{"formula": "P-doped amorphous SiO2 (PSG) with eight Si atoms for every P atom (simulation cell Si32P4O74)", "case": "one triplet O2 molecule, bottleneck site of one cell, centred 1.99 Å from the nearest atom of the original gas-free glass, encircled by 6 Si, 1 P and 7 O ring atoms, nearest contact oxygen to oxygen at 2.48 Å", "xc": "r2SCAN+rVV10", "remark": "the glass is a bond-switching model; the search can miss sites where the gas takes an electron or reacts", "hop distance over the barrier [Å]": 5.8, "maximum net displacement of a glass atom in the jump over the barrier [Å]": 0.2, "hopping barrier for that one jump from its shallower minimum, using coarser settings [eV]": 0.85, "activation energy for that single hop out of the deeper well (coarser computational settings) [eV]": 1.06}
{"formula": "pair of neutral Ar and K atoms in vacuum", "case": "pair energy minus the sum of the isolated-atom energies, lowest state found", "xc": "scalar-relativistic PBE0", "remark": "not checked against measurements", "interaction energy at a separation of 0.15 Å [eV]": 11826.8, "interaction energy at a separation of 0.2 Å [eV]": 6797.3, "interaction energy at a separation of 0.25 Å [eV]": 4355.3, "interaction energy at a separation of 0.3 Å [eV]": 2969.9, "interaction energy at a separation of 0.35 Å [eV]": 2044.2, "interaction energy at a separation of 0.4 Å [eV]": 1454.7}
{"formula": "bare Al(111) facet", "case": "reaction Hf(NMe2)4 → Hf(NMe2)3* + NMe2* (dissociative adsorption), 1.10 nm² slab cell", "xc": "r2SCAN+rVV10", "remark": "crowded by its periodic images; the saddle covers only part of the step; the saddle may be that of another motion", "zero-point vibrational energy (ZPVE) correction to the barrier height, measured from the adsorbed state [eV]": -0.06, "zero-point vibrational energy (ZPVE) correction to the TS energy, relative to the separated reactants [eV]": -0.02}
{"formula": "wurtzite GaN", "case": "substitutional gold on the gallium site, μ_tot(q = +1) = 3 μB, μ_tot(q = 0) = 2 μB", "xc": "HISS", "remark": "such values missed their lab check", "photon energy of vertical emission on electron capture at charge +1, if radiative [eV]": 2.50, "vertical electron photoionization energy of the defect in charge state 0 [eV]": 3.44, "vertical emission energy for radiative capture of a hole by the defect in charge state 0 [eV]": 0.62, "optical ionization energy (vertical) for hole detrapping from charge +1 [eV]": 1.56}
{"formula": "the reaction Mo(HCl)NCl2* → MoNCl2* + HCl* on Mo/N-terminated β-Mo2N(001)", "xc": "rev-vdW-DF2", "remark": "this method missed its lab check; a bond is so stretched that an adsorbate may be little more than its pieces", "reaction barrier measured from the adsorbed reactant [eV]": 0.10}
{"formula": "α-cristobalite SiO2(101) with 4.9 Q³ silanols/nm²", "case": "surface O atom (bonded to H and Si, and to Zr of the adsorbate; level with the adsorbate-free surface's top heavy atom) beside the adsorbed product of the step Zr-O-H* + HfCl4 → Zr-O-HfCl3* + HCl (earlier: ZrCl4 binds at O-H and loses Cl as HCl, then H2O replaces the grafted group's Cl with OH, releasing HCl (three times)), adsorbed at an areal density of 0.61/nm²", "xc": "r2SCAN on r2SCAN+rVV10 geometries", "remark": "the product may have lower forms", "O Bader charge (ground state) [e]": -1.47, "Q_Bader of O (final state, incl. core-hole charge) [e]": -0.89}
{"formula": "Si0.5Ge0.5(100)-(2×1), with one Cl on each dimer atom", "case": "etch step (*Ge)2(*SiCl)GeCl + H(g) → (*Ge)(*SiCl)GeHCl + *Ge• (H• breaking the Ge-Ge back bond), at a site with one Ge that starts bonded to Cl at 2.16, Ge at 2.44, Ge at 2.45 and Si at 2.47 Å, whose 2.45 Å bond breaks, 1.22 nm² cell", "xc": "r2SCAN+rVV10", "remark": "one random arrangement of the alloy", "outward dipole moment of the cell with the products adsorbed, relative to the unreacted surface [e Å]": 0.04}
{"formula": "bare, unpassivated (110) NiAl", "case": "surface Al atom (bonded to 6 Ni and 2 Al, and to F of the adsorbate; 0.3 Å above the adsorbate-free surface's top heavy atom) beside reacted hexafluorobutadiene (split into 2 × F (on Al) and C4F4 (on Al and Ni)), adsorbed at an areal density of 1.08/nm²", "xc": "r2SCAN on r2SCAN+rVV10 geometries", "remark": "other products may be lower", "Al Bader charge (ground state) [e]": 1.93, "Q_Bader of Al (final state, incl. core-hole charge) [e]": 0.74}
{"formula": "a free-standing (010) film of 4 cation layers cut from non-polar orthorhombic (Pbcn) Hf0.5Zr0.5O2", "case": "indexed on a 4.9 × 5.7 × 5.2 Å cell, Hf and Zr in alternate planes, bare", "xc": "HSE06 on r2SCAN+rVV10 geometries", "remark": "not checked against measurements; the k-mesh can miss a band edge", "electron affinity (EA) from the bulk conduction band minimum, higher-vacuum-level face [eV]": 2.40, "EA (bulk band edge, lower-vacuum-level surface) [eV]": 2.24}
{"formula": "interstitial H in amorphous InGaZnO4 of low density (5.24 g/cm³)", "case": "charge -1, with H bonded to Zn at 1.62 Å, Zn at 1.71 Å, and 2.67 Å from the nearest O", "xc": "r²SCAN", "remark": "a learned potential made the glass; this method's wavenumbers just missed their lab check", "top harmonic frequency among the H vibrations [cm^-1]": 1543, "Bader atomic charge of H [e]": -0.39}
{"formula": "*BH3 → *BH2 + *H on Mo(110) predosed with chlorine to 8.9 atoms nm⁻²", "case": "simulation cell of 1.12 nm² in the surface plane", "xc": "r2SCAN+rVV10//rev-vdW-DF2", "remark": "the same calculation in rev-vdW-DF2 missed its lab check on clean surfaces' barriers", "transition-state destabilization relative to the clean surface, both energies referenced to the gas (positive = less stable) [eV]": 1.72}
{"formula": "H loss from cyclo[C(CH2CH3)CH2CH2CH2CH]* to the surface, giving cyclo[C(CH2CH3)CH2CH2CHCH]* + H*, on Ir(111)", "xc": "harmonic transition-state theory on optB88-vdW//rev-vdW-DF2", "remark": "the same calculation in rev-vdW-DF2 missed its lab check on barriers", "log10 k_fwd (s⁻¹) at 200 °C": 8.6, "log10 k_fwd (s⁻¹) at 300 °C": 9.4, "log10 k_fwd (s⁻¹) at 400 °C": 10.0, "log10 kb (s⁻¹ per site, unit coverages) at 300 °C": 5.9, "log10 of the fraction of gas-phase collisions with the surface that lead to reaction at 300 °C": 0.0}